GeAs2Te4 (R-3m): calculated and measured properties

Lattice constant c. Calculations give 40.35 Å with r2SCAN+rVV10, 40.23 Å with rVV10 and 39.6 Å with rev-vdW-DF2. In the lab it is 40.38 Å (trigonal).

Lattice constant a. Calculations give 4.122 Å with rev-vdW-DF2, 4.085 Å with r2SCAN+rVV10 and 4.197 Å with rVV10. Measurements give 4.083 Å (trigonal).

Density. Calculations give 6.02 g/cm³ with r2SCAN meta-GGA, 6.255 g/cm³ with rev-vdW-DF2, 6.7 g/cm³ with HSE06+D3, 6.24 g/cm³ with optB86b-vdW, 6.28 g/cm³ with vdW-DF3-opt2, 5.98 g/cm³ with DFT (PBE), 6.29 g/cm³ with r2SCAN+D4 and 6.32 g/cm³ with r2SCAN+rVV10. Measurements give 6.26 g/cm³ (trigonal, X-ray density).